{"compound": "germanium(II) telluride", "space_group": "R3m, #160", "system": "polar rhombohedral structure, in compression along [2-1-10], other stresses relaxed", "method": "DFT-PBEsol", "remark": "not checked against measurements; in r2SCAN an instability sets in before the peak", "ideal compressive strength (first peak of the true stress) [GPa]": 11.8, "engineering compressive strain at the peak stress [%]": 15}